First-principles data

BaPt3 (space group R-3m), (11-20) surface, 9.1 Å film / r2SCAN meta-GGA / surface energy: 1.30 J/m²
molybdenum mononitride (space group P6_3/mmc), Au_Mo center (site 2 of 2), 1 in 16 / HSE06 hybrid DFT / substitution energy: 6.16 eV
Ba2SrV3O9 (space group P-3m1) / DFT (PBEsol) (remark: doubtful) / volume: 11.6 Å³ per atom
Na2NiH4 (space group I4/mmm), neutral Li_i center, 35-atom cell / DFT (PBEsol) / density of states within about 0.4 eV of the Fermi level: 0.165 states/eV per atom
ZrSn3S6Se2 (space group P3m1), Te_Se center (next to 3 Zr), 1 in 6 / r2SCAN+D3(BJ) / substitution energy: 0.89 eV
perovskite potassium iron(II) fluoride, Ba_K center, 1 in 8 / r2SCAN+rVV10 (remark: doubtful: the cells may be in different spin or electronic states, so their differences needn't come from the stated change) / density of states within about 0.4 eV of the Fermi level: 0.376 states/eV per atom
In3S4 (space group I4_1/amd), Pb_In center (6-fold site), 1 in 12 / r2SCAN meta-GGA / substitution energy: -0.12 eV
Mo3Ni (space group Pm-3n), Pd_Ni center, 1 in 8 / r2SCAN meta-GGA / lattice constant a: 4.872 Å / mean distance from the doped site to its 12 nearest neighbours: 2.771 Å / change in volume per atom: 0.948 %
YHBrI (space group R3m) / DFT-LDA / theoretical band gap: 2.99 eV
Cs3ReO4 (space group Imm2), As_O center (5-fold site), 6.25% As / DFT (PBEsol) / net spin moment of the cell: 1 μB
Ga2BN2P (space group Imm2), (100) surface, 8.0 Å film / r2SCAN+rVV10 / ionization potential: 5.54 eV
NiCu (space group R-3m), (10-11) surface, 8.5 Å film / DFT-LDA / net moment: 0.22 μB per atom